Calculated properties

| Compound | Space group | Functional | Largest atomic moment [μB] | Magnetisation [T] | Size of the spin polarisation at Fermi level [%] | Lead of parallel spins over the best other order [meV per magnetic atom] |
|---|---|---|---|---|---|---|
| UTiSb | #129 | PBE | 2.53 | 0.00 | 0.0 | -17 |
| La4C | #221 | r2SCAN | 0.49 | 0.14 | 11 | 24 |